Task: estimate the r2SCAN meta-GGA result for tetragonal Pt₂CrAl (space group No. 123).
Answer: abs(CQ) for Al 0.431 MHz and highest nuclear quadrupole resonance frequency of aluminum 0.129 MHz

Task: estimate the r2SCAN+U result for rhombohedral CoSi(BO₃)₂ (space group No. 148).
Answer: abs(CQ) for O 5.47 MHz and highest nuclear quadrupole resonance frequency of oxygen 1.52 MHz

Task: estimate the r2SCAN meta-GGA result for La5Ni2Ge (space group I4/mcm).
Answer: abs(CQ) for Ge 15.4 MHz and highest nuclear quadrupole resonance frequency of germanium 2.56 MHz

Task: estimate the r2SCAN meta-GGA result for LaAu5Ge2 (space group Immm).
Answer: abs(CQ) for Ge 24.7 MHz and highest nuclear quadrupole resonance frequency of germanium 3.93 MHz

Task: estimate the r2SCAN+U result for orthorhombic LiSrLa₃FeO₈ (space group No. 38).
Answer: abs(CQ) for Sr 25.3 MHz, highest nuclear quadrupole resonance frequency of strontium 4.21 MHz, electric field gradient Vzz at Fe 5.99 ×10²¹ V/m² and EFG asymmetry parameter η at the Fe site 0.10

Task: estimate the r2SCAN+U result for rhombohedral Cs₂Co₃FeF₁₂ (space group No. 166).
Answer: abs(CQ) for Co 113 MHz, highest nuclear quadrupole resonance frequency of cobalt 22.8 MHz, electric field gradient Vzz at Fe 0.67 ×10²¹ V/m² and EFG asymmetry parameter η at the Fe site 0.00

Q: What does r2SCAN meta-GGA give for monoclinic Ca₂MgPtO₆ (space group No. 14)?
A: The abs(CQ) for Mg is 1.71 MHz and the highest nuclear quadrupole resonance frequency of magnesium is 0.489 MHz.

Q: What does r2SCAN+U+rVV10 give for hexagonal MoI₃ (space group No. 193)?
A: The abs(CQ) for I is 721 MHz and the highest nuclear quadrupole resonance frequency of iodine is 213 MHz.

Task: estimate the r2SCAN meta-GGA result for Cs2CuH4F10 (space group P21/c).
Answer: abs(CQ) for Cu 58.8 MHz and highest nuclear quadrupole resonance frequency of copper 32.9 MHz

Task: estimate the r2SCAN meta-GGA result for Mg3Ru2RhSn3 (space group P-62m).
Answer: abs(CQ) for Ru 58.9 MHz, highest nuclear quadrupole resonance frequency of ruthenium 17.7 MHz, electric field gradient Vzz at Rh 7.35 ×10²¹ V/m², EFG asymmetry parameter η at the Rh site 0.00, electric field gradient Vzz at Sn 11.2 ×10²¹ V/m² and EFG asymmetry parameter η at the Sn site 0.15

Task: estimate the r2SCAN+rVV10 result for monoclinic Ba₂Cu₂ThSe₅ (space group No. 12).
Answer: abs(CQ) for Cu 6.51 MHz, highest nuclear quadrupole resonance frequency of copper 3.26 MHz, electric field gradient Vzz at Th -15.7 ×10²¹ V/m², EFG asymmetry parameter η at the Th site 0.94, abs(CQ) for Th 1178 MHz and highest nuclear quadrupole resonance frequency of thorium 315 MHz

Q: What does r2SCAN+rVV10 give for orthorhombic CuInHfTe₃ (space group No. 62)?
A: The abs(CQ) for In is 69.0 MHz, the highest nuclear quadrupole resonance frequency of indium is 11.4 MHz, the electric field gradient Vzz at Hf is -9.28 ×10²¹ V/m², the EFG asymmetry parameter η at the Hf site is 0.19, the abs(CQ) for Hf is 756 MHz and the highest nuclear quadrupole resonance frequency of hafnium is 161 MHz.

Q: What does r2SCAN meta-GGA give for tetragonal MgHf₂In (space group No. 123)?
A: The abs(CQ) for Hf is 1203 MHz, the highest nuclear quadrupole resonance frequency of hafnium is 256 MHz, the electric field gradient Vzz at In is -7.27 ×10²¹ V/m², the EFG asymmetry parameter η at the In site is 0.00, the abs(CQ) for In is 136 MHz and the highest nuclear quadrupole resonance frequency of indium is 22.6 MHz.

Task: estimate the r2SCAN+rVV10 result for monoclinic K₂MgHf₂Se₆ (space group No. 12).
Answer: abs(CQ) for Mg 0.657 MHz, highest nuclear quadrupole resonance frequency of magnesium 0.193 MHz, electric field gradient Vzz at Hf -1.93 ×10²¹ V/m², EFG asymmetry parameter η at the Hf site 0.39, abs(CQ) for Hf 157 MHz and highest nuclear quadrupole resonance frequency of hafnium 33.2 MHz

Q: What does r2SCAN meta-GGA give for monoclinic KCuTiS₃ (space group No. 11)?
A: The abs(CQ) for Cu is 8.09 MHz, the highest nuclear quadrupole resonance frequency of copper is 4.15 MHz, the electric field gradient Vzz at Ti is -2.58 ×10²¹ V/m², the EFG asymmetry parameter η at the Ti site is 0.41, the abs(CQ) for Ti is 15.4 MHz and the highest nuclear quadrupole resonance frequency of titanium is 3.24 MHz.

Q: What does r2SCAN meta-GGA give for tetragonal Zr₂Ru₅ZnSi₂ (space group No. 127)?
A: The abs(CQ) for Zn is 4.01 MHz, the highest nuclear quadrupole resonance frequency of zinc is 1.20 MHz, the electric field gradient Vzz at Si is 0.98 ×10²¹ V/m² and the EFG asymmetry parameter η at the Si site is 0.03.

Q: What does r2SCAN meta-GGA give for DyVO4 (space group I41/a)?
A: The abs(CQ) for O is 1.91 MHz and the highest nuclear quadrupole resonance frequency of oxygen is 0.544 MHz.

Task: estimate the r2SCAN meta-GGA result for NbCrMn (space group Imma).
Answer: abs(CQ) for Cr 5.21 MHz, highest nuclear quadrupole resonance frequency of chromium 2.74 MHz, electric field gradient Vzz at Mn -1.71 ×10²¹ V/m², EFG asymmetry parameter η at the Mn site 0.77, abs(CQ) for Mn 13.6 MHz and highest nuclear quadrupole resonance frequency of manganese 3.75 MHz

Task: estimate the r2SCAN meta-GGA result for CeRuIn2 (space group Cmcm).
Answer: abs(CQ) for In 86.3 MHz and highest nuclear quadrupole resonance frequency of indium 14.2 MHz

Task: estimate the r2SCAN+rVV10 result for orthorhombic Tl₂CuGeBr₅ (space group No. 36).
Answer: abs(CQ) for Ge 21.5 MHz and highest nuclear quadrupole resonance frequency of germanium 3.57 MHz

Q: What does r2SCAN+U give for Rb2LiPuBr6 (space group P21/c)?
A: The abs(CQ) for Li is 0.018 MHz and the highest nuclear quadrupole resonance frequency of lithium is 0.009 MHz.

Q: What does r2SCAN meta-GGA give for tetragonal TiNbMnCo (space group No. 99)?
A: The abs(CQ) for Nb is 19.2 MHz, the highest nuclear quadrupole resonance frequency of niobium is 3.19 MHz, the electric field gradient Vzz at Mn is 0.63 ×10²¹ V/m², the EFG asymmetry parameter η at the Mn site is 0.00, the abs(CQ) for Mn is 5.04 MHz and the highest nuclear quadrupole resonance frequency of manganese is 1.51 MHz.

Task: estimate the r2SCAN+rVV10 result for monoclinic (HCl)(HI) (space group No. 8).
Answer: abs(CQ) for Cl 56.2 MHz and highest nuclear quadrupole resonance frequency of chlorine 28.2 MHz

Q: What does r2SCAN meta-GGA give for hexagonal LuHS (space group No. 187)?
A: The abs(CQ) for H is 0.042 MHz, the highest nuclear quadrupole resonance frequency of hydrogen is 0.032 MHz, the electric field gradient Vzz at S is 1.93 ×10²¹ V/m², the EFG asymmetry parameter η at the S site is 0.00, the abs(CQ) for S is 3.23 MHz and the highest nuclear quadrupole resonance frequency of sulfur is 1.62 MHz.